| compound | space group | functional | interband ε2 (3 eV) | interband ε2 (5 eV) |
|---|---|---|---|---|
| orthorhombic ScMg5Cu6 | No. 65 | DFT-r2SCAN | 7.3 | 4.6 |